Computed values

[ωB97M-V/SMD//B3LYP-D4] Si–H bond scission by HF(aq) in the Si(GeH3)2(OH)–H cluster model of SiGe, explicit solvation by 3 further H2O, 1 mol dm⁻³ etchant, by an associative mechanism (remark: this method missed its lab check): gas-phase electronic part of the Gibbs energy barrier at 25 °C = 24.8 kJ/mol, continuum solvation part of the Gibbs energy barrier at 25 °C = -2.1 kJ/mol, zero-point part of the Gibbs energy barrier at 25 °C = -3.7 kJ/mol, thermal enthalpy part of the Gibbs energy barrier at 25 °C = 0.7 kJ/mol, entropic (-TΔS) part of the Gibbs energy barrier at 25 °C = 50.0 kJ/mol
[ωB97M-V/SMD//B3LYP-D4] aqueous cleavage of the Si-O bond of Si(OH)2-O in the ring Si(OH)2O(Si(OH)2O)3 (a cluster model of SiO2) by H3PO4, explicit solvation by 3 further H2O, 1 mol dm⁻³ etchant, by an associative mechanism (remark: this method missed its lab check): gas-phase electronic part of the Gibbs energy barrier at 25 °C = 74.2 kJ/mol, continuum solvation part of the Gibbs energy barrier at 25 °C = -12.5 kJ/mol, zero-point part of the Gibbs energy barrier at 25 °C = -2.0 kJ/mol, thermal enthalpy part of the Gibbs energy barrier at 25 °C = -3.0 kJ/mol, entropic (-TΔS) part of the Gibbs energy barrier at 25 °C = 7.1 kJ/mol
[ωB97M-V/SMD//B3LYP-D4] the aqueous cleavage of the Al-N bond of [Al(OH)3-NH2]⁻ (a cluster model of AlN in an alkali) by HCl, 3 further explicit waters, etchant at 1 mol/L, its parts already together, a path on which the metal first binds the new group (remark: this method missed its lab check; the metal has fewer neighbors than in many solids, so may react far more easily than its film; the metal may hold too few waters; ωB97M-V's barriers on metals are below measured ones): gas-phase electronic part of the Gibbs energy barrier at 25 °C = 11.2 kJ/mol, continuum solvation part of the Gibbs energy barrier at 25 °C = 33.9 kJ/mol, zero-point part of the Gibbs energy barrier at 25 °C = -5.0 kJ/mol, thermal enthalpy part of the Gibbs energy barrier at 25 °C = 0.1 kJ/mol, entropic (-TΔS) part of the Gibbs energy barrier at 25 °C = -0.7 kJ/mol
[ωB97M-V/SMD//B3LYP-D4] Si–O bond scission in Si(OSiH3)F2-OSiH3, a molecular model of SiO2, via acidic hydrolysis with H3O⁺ in water, explicit solvation by 3 further H2O, 1 mol dm⁻³ etchant, by an associative mechanism (remark: this method missed its lab check; probably too high, as the hydronium must stay beside the bond): gas-phase electronic part of the Gibbs energy barrier at 25 °C = 38.5 kJ/mol, continuum solvation part of the Gibbs energy barrier at 25 °C = -28.3 kJ/mol, zero-point part of the Gibbs energy barrier at 25 °C = 4.2 kJ/mol, thermal enthalpy part of the Gibbs energy barrier at 25 °C = -6.8 kJ/mol, entropic (-TΔS) part of the Gibbs energy barrier at 25 °C = 71.6 kJ/mol
[ωB97M-V/SMD//B3LYP-D4] Ge–Si oxidation by H2O2(aq) in SiGe modeled as the Ge(SiH3)(OH)2-SiH3 cluster, 1 M etchant, +2 explicit H2O, multi-step oxidation (remark: this method missed its lab check; ωB97M-V's barriers for Ge and SiGe are far above those from measured etch rates): gas-phase electronic part of the Gibbs energy barrier at 25 °C = 16.0 kJ/mol, continuum solvation part of the Gibbs energy barrier at 25 °C = 18.4 kJ/mol, zero-point part of the Gibbs energy barrier at 25 °C = 1.4 kJ/mol, thermal enthalpy part of the Gibbs energy barrier at 25 °C = -0.4 kJ/mol, entropic (-TΔS) part of the Gibbs energy barrier at 25 °C = 50.9 kJ/mol
[ωB97M-V/SMD//B3LYP-D4] the aqueous oxidation of the Si-Si bond of SiH-Si across the dimer of a nine-atom cage cut from Si(100) and capped with H (a cluster model of silicon) by peracetic acid, 3 further explicit waters, etchant at 1 mol/L, one-step oxidation (remark: this method missed its lab check): gas-phase electronic part of the Gibbs energy barrier at 25 °C = 102.5 kJ/mol, continuum solvation part of the Gibbs energy barrier at 25 °C = -45.6 kJ/mol, zero-point part of the Gibbs energy barrier at 25 °C = -2.7 kJ/mol, thermal enthalpy part of the Gibbs energy barrier at 25 °C = 0.1 kJ/mol, entropic (-TΔS) part of the Gibbs energy barrier at 25 °C = 56.7 kJ/mol
[ωB97M-V/SMD//B3LYP-D4] the aqueous cleavage of the Ti-O bond of Ti(OH)3-OTi(OH)3 (a cluster model of TiO2) by HO2⁻ (keeping its O-O bond), 3 further explicit waters, etchant at 1 mol/L, a path on which the metal first binds the new group (remark: this method missed its lab check; the metal has fewer neighbors than in many solids, so may react far more easily than its film; the metal may hold too few waters; ωB97M-V's barriers on metals are below measured ones; forms with a further bridge, which can be much lower, were left out): gas-phase electronic part of the Gibbs energy barrier at 25 °C = 48.8 kJ/mol, continuum solvation part of the Gibbs energy barrier at 25 °C = -1.9 kJ/mol, zero-point part of the Gibbs energy barrier at 25 °C = -2.2 kJ/mol, thermal enthalpy part of the Gibbs energy barrier at 25 °C = -1.0 kJ/mol, entropic (-TΔS) part of the Gibbs energy barrier at 25 °C = 2.5 kJ/mol
[ωB97M-V/SMD//B3LYP-D4] reaction of H3PO4 with SiF3–OGe(OH)3 (model compound for oxidized SiGe) that cleaves the Si–O linkage in aqueous solution, explicit solvation by 3 further H2O, 1 mol dm⁻³ etchant, by an associative mechanism (remark: this method missed its lab check): gas-phase electronic part of the Gibbs energy barrier at 25 °C = -102.3 kJ/mol, continuum solvation part of the Gibbs energy barrier at 25 °C = 61.7 kJ/mol, zero-point part of the Gibbs energy barrier at 25 °C = 10.5 kJ/mol, thermal enthalpy part of the Gibbs energy barrier at 25 °C = -7.1 kJ/mol, entropic (-TΔS) part of the Gibbs energy barrier at 25 °C = 74.0 kJ/mol
[ωB97M-V/SMD//B3LYP-D4] Si–H bond scission by HF(aq) in the Si(GeH3)F2–H cluster model of SiGe, explicit solvation by 3 further H2O, 1 mol dm⁻³ etchant, by an associative mechanism (remark: this method missed its lab check): gas-phase electronic part of the Gibbs energy barrier at 25 °C = 10.5 kJ/mol, continuum solvation part of the Gibbs energy barrier at 25 °C = 3.3 kJ/mol, zero-point part of the Gibbs energy barrier at 25 °C = -3.8 kJ/mol, thermal enthalpy part of the Gibbs energy barrier at 25 °C = 2.8 kJ/mol, entropic (-TΔS) part of the Gibbs energy barrier at 25 °C = 43.3 kJ/mol
[ωB97M-V/SMD//B3LYP-D4] Mo–O bond cleavage in MoO2(OH)-OMoO2OH (a cluster model of MoO3) by HCl in aqueous solution, 3 more waters included explicitly, 1 mol dm⁻³ etchant with its components already associated, metal first takes up the new ligand (remark: this method missed its lab check; the metal has fewer neighbors than in many solids, so may react far more easily than its film; the metal may hold too few waters; ωB97M-V's barriers on metals are below measured ones; forms with a further bridge, which can be much lower, were left out): gas-phase electronic part of the Gibbs energy barrier at 25 °C = 111.2 kJ/mol, continuum solvation part of the Gibbs energy barrier at 25 °C = -24.7 kJ/mol, zero-point part of the Gibbs energy barrier at 25 °C = -1.1 kJ/mol, thermal enthalpy part of the Gibbs energy barrier at 25 °C = -3.7 kJ/mol, entropic (-TΔS) part of the Gibbs energy barrier at 25 °C = 7.0 kJ/mol
[ωB97M-V/SMD//B3LYP-D4] hydrolysis of the Si–C bond in Si(OH)3-CH2SiH3 (a cluster model of SiC or SiCO) by water in aqueous solution, no further explicit waters, etchant at 1 mol/L, direct path with no adduct (remark: this method missed its lab check): gas-phase electronic part of the Gibbs energy barrier at 25 °C = 153.6 kJ/mol, continuum solvation part of the Gibbs energy barrier at 25 °C = 23.0 kJ/mol, zero-point part of the Gibbs energy barrier at 25 °C = 1.6 kJ/mol, thermal enthalpy part of the Gibbs energy barrier at 25 °C = -4.7 kJ/mol, entropic (-TΔS) part of the Gibbs energy barrier at 25 °C = 32.4 kJ/mol
[ωB97M-V/SMD//B3LYP-D4] aqueous cleavage of the Si-O bond of Si((CH2)3NH2)(OH)2-OSiH3 (a cluster model of a low-k film or a silane's monolayer) by water, in neat water with 3 additional explicit waters, associative route (remark: this method missed its lab check): gas-phase electronic part of the Gibbs energy barrier at 25 °C = -29.3 kJ/mol, continuum solvation part of the Gibbs energy barrier at 25 °C = 32.2 kJ/mol, zero-point part of the Gibbs energy barrier at 25 °C = 12.5 kJ/mol, thermal enthalpy part of the Gibbs energy barrier at 25 °C = -2.2 kJ/mol, entropic (-TΔS) part of the Gibbs energy barrier at 25 °C = 51.4 kJ/mol
[ωB97M-V/SMD//B3LYP-D4] cleavage of the Ge-H bond in GeH(GeH3)2-H (Ge cluster model) by aqueous HF2⁻, 6 extra explicit H2O, [etchant] = 1 M, direct route, no adduct (remark: this method missed its lab check; ωB97M-V's barriers for Ge and SiGe are far above those from measured etch rates): gas-phase electronic part of the Gibbs energy barrier at 25 °C = 101.1 kJ/mol, continuum solvation part of the Gibbs energy barrier at 25 °C = -9.2 kJ/mol, zero-point part of the Gibbs energy barrier at 25 °C = -4.0 kJ/mol, thermal enthalpy part of the Gibbs energy barrier at 25 °C = 5.8 kJ/mol, entropic (-TΔS) part of the Gibbs energy barrier at 25 °C = 42.3 kJ/mol
[ωB97M-V/SMD//B3LYP-D4] SiH2(OH)-Si(SiH3)2GeH3/OH⁻ etch reaction (SiGe cluster model, Si-Si bond breaking, aqueous), explicit solvation by 3 further H2O, 1 mol dm⁻³ etchant, by an associative mechanism (remark: this method missed its lab check): gas-phase electronic part of the Gibbs energy barrier at 25 °C = 35.0 kJ/mol, continuum solvation part of the Gibbs energy barrier at 25 °C = 13.6 kJ/mol, zero-point part of the Gibbs energy barrier at 25 °C = -0.2 kJ/mol, thermal enthalpy part of the Gibbs energy barrier at 25 °C = -4.8 kJ/mol, entropic (-TΔS) part of the Gibbs energy barrier at 25 °C = 11.7 kJ/mol
[ωB97M-V/SMD//B3LYP-D4] aqueous cleavage of the Si-O bond of Si(OH)2(O⁻)-OSiH3 (a cluster model of SiO2 in an alkali) by HF, explicit solvation by 3 further H2O, 1 mol dm⁻³ etchant, by an associative mechanism (remark: this method missed its lab check): gas-phase electronic part of the Gibbs energy barrier at 25 °C = 36.4 kJ/mol, continuum solvation part of the Gibbs energy barrier at 25 °C = 6.0 kJ/mol, zero-point part of the Gibbs energy barrier at 25 °C = -0.8 kJ/mol, thermal enthalpy part of the Gibbs energy barrier at 25 °C = -0.9 kJ/mol, entropic (-TΔS) part of the Gibbs energy barrier at 25 °C = 3.1 kJ/mol
[ωB97M-V/SMD//B3LYP-D4] H3O⁺-assisted Si–O bond scission of Si(OH)F2-OH by aqueous HF, associative mechanism, 3 additional explicit waters, preformed etchant complex at 1 mol/L (remark: this method missed its lab check): gas-phase electronic part of the Gibbs energy barrier at 25 °C = 1.1 kJ/mol, continuum solvation part of the Gibbs energy barrier at 25 °C = -22.7 kJ/mol, zero-point part of the Gibbs energy barrier at 25 °C = 13.7 kJ/mol, thermal enthalpy part of the Gibbs energy barrier at 25 °C = -1.3 kJ/mol, entropic (-TΔS) part of the Gibbs energy barrier at 25 °C = 54.9 kJ/mol
[ωB97M-V/SMD//B3LYP-D4] Si–N bond-breaking reaction between HCl and SiF3-NHSiH3 (silicon nitride in the cluster approximation) under aqueous conditions, associative mechanism, 3 additional explicit waters, preformed etchant complex at 1 mol/L (remark: this method missed its lab check; ωB97M-V's Si-N barriers are far below those from measured etch rates): gas-phase electronic part of the Gibbs energy barrier at 25 °C = 144.6 kJ/mol, continuum solvation part of the Gibbs energy barrier at 25 °C = -57.2 kJ/mol, zero-point part of the Gibbs energy barrier at 25 °C = -12.7 kJ/mol, thermal enthalpy part of the Gibbs energy barrier at 25 °C = 5.9 kJ/mol, entropic (-TΔS) part of the Gibbs energy barrier at 25 °C = -16.8 kJ/mol
[ωB97M-V/SMD//B3LYP-D4] Si–O bond cleavage in Si(OSiH3)F2-OSiH3 (a cluster model of SiO2) by H2SO4 in aqueous solution, associative mechanism, 3 additional explicit waters, preformed etchant complex at 1 mol/L (remark: this method missed its lab check): gas-phase electronic part of the Gibbs energy barrier at 25 °C = -23.9 kJ/mol, continuum solvation part of the Gibbs energy barrier at 25 °C = 20.5 kJ/mol, zero-point part of the Gibbs energy barrier at 25 °C = 11.0 kJ/mol, thermal enthalpy part of the Gibbs energy barrier at 25 °C = -1.9 kJ/mol, entropic (-TΔS) part of the Gibbs energy barrier at 25 °C = 64.9 kJ/mol
[ωB97M-V/SMD//B3LYP-D4] the aqueous cleavage of the Zn-O bond of Zn(OH)(H2O)2-OZn(OH)(H2O)2 (a cluster model of an oxide of In, Ga, Zn or Sn, such as IGZO or ITO) by H3PO4, 3 further explicit waters, etchant at 1 mol/L, a path on which the metal first binds the new group (remark: this method missed its lab check; the metal has fewer neighbors than in many solids, so may react far more easily than its film; the metal may hold too few waters; ωB97M-V's barriers on metals are below measured ones; forms with a further bridge, which can be much lower, were left out): gas-phase electronic part of the Gibbs energy barrier at 25 °C = 147.5 kJ/mol, continuum solvation part of the Gibbs energy barrier at 25 °C = -105.2 kJ/mol, zero-point part of the Gibbs energy barrier at 25 °C = -9.6 kJ/mol, thermal enthalpy part of the Gibbs energy barrier at 25 °C = -1.1 kJ/mol, entropic (-TΔS) part of the Gibbs energy barrier at 25 °C = -0.1 kJ/mol
[ωB97M-V/SMD//B3LYP-D4] breaking of the silicon–silicon bond in Si(OH)3-SiH3 (a molecular model of silicon) by HF together with HCl in water, associative mechanism, 3 additional explicit waters, preformed etchant complex at 1 mol/L (remark: this method missed its lab check): gas-phase electronic part of the Gibbs energy barrier at 25 °C = 46.6 kJ/mol, continuum solvation part of the Gibbs energy barrier at 25 °C = -28.6 kJ/mol, zero-point part of the Gibbs energy barrier at 25 °C = 17.6 kJ/mol, thermal enthalpy part of the Gibbs energy barrier at 25 °C = -0.9 kJ/mol, entropic (-TΔS) part of the Gibbs energy barrier at 25 °C = 54.8 kJ/mol
[ωB97M-V/SMD//B3LYP-D4] aqueous cleavage of the Si-O bond of Si(OH)-O at a corner of the cube Si8O12, whose other corners bear H (a cluster model of SiO2) by OH⁻, explicit solvation by 3 further H2O, 1 mol dm⁻³ etchant, by an associative mechanism (remark: this method missed its lab check): gas-phase electronic part of the Gibbs energy barrier at 25 °C = 48.1 kJ/mol, continuum solvation part of the Gibbs energy barrier at 25 °C = 15.5 kJ/mol, zero-point part of the Gibbs energy barrier at 25 °C = -2.2 kJ/mol, thermal enthalpy part of the Gibbs energy barrier at 25 °C = -4.1 kJ/mol, entropic (-TΔS) part of the Gibbs energy barrier at 25 °C = 10.8 kJ/mol
[ωB97M-V/SMD//B3LYP-D4] Ge–Si bond-breaking step in the wet etching of SiGe (modeled by the Ge(SiH3)(OH)2-SiH3 cluster) by aqueous HF with HCl, associative mechanism, 3 additional explicit waters, preformed etchant complex at 1 mol/L (remark: this method missed its lab check; ωB97M-V's barriers for Ge and SiGe are far above those from measured etch rates): gas-phase electronic part of the Gibbs energy barrier at 25 °C = 145.3 kJ/mol, continuum solvation part of the Gibbs energy barrier at 25 °C = 22.5 kJ/mol, zero-point part of the Gibbs energy barrier at 25 °C = -13.3 kJ/mol, thermal enthalpy part of the Gibbs energy barrier at 25 °C = 0.0 kJ/mol, entropic (-TΔS) part of the Gibbs energy barrier at 25 °C = 0.8 kJ/mol
[ωB97M-V/SMD//B3LYP-D4] the aqueous cleavage of the Si-N bond of Si(CH3)3-NHSiH3 (a cluster model of SiCN) by HF with H3O⁺, 3 further explicit waters, etchant at 1 mol/L, its parts already together, direct path with no adduct (remark: this method missed its lab check; ωB97M-V's Si-N barriers are far below those from measured etch rates): gas-phase electronic part of the Gibbs energy barrier at 25 °C = 46.7 kJ/mol, continuum solvation part of the Gibbs energy barrier at 25 °C = -24.5 kJ/mol, zero-point part of the Gibbs energy barrier at 25 °C = 3.2 kJ/mol, thermal enthalpy part of the Gibbs energy barrier at 25 °C = -2.8 kJ/mol, entropic (-TΔS) part of the Gibbs energy barrier at 25 °C = 4.6 kJ/mol
[ωB97M-V/SMD//B3LYP-D4] breaking of the silicon-silicon bond in Si(SiH3)2(OH)-SiH3 (a molecular model of silicon) by the HF2⁻ ion in water, explicit solvation by 3 further H2O, 1 mol dm⁻³ etchant, by an associative mechanism (remark: this method missed its lab check; rough, as its top isn't a saddle): gas-phase electronic part of the Gibbs energy barrier at 25 °C = -46.1 kJ/mol, continuum solvation part of the Gibbs energy barrier at 25 °C = 60.8 kJ/mol, zero-point part of the Gibbs energy barrier at 25 °C = 5.6 kJ/mol, thermal enthalpy part of the Gibbs energy barrier at 25 °C = -0.6 kJ/mol, entropic (-TΔS) part of the Gibbs energy barrier at 25 °C = 54.7 kJ/mol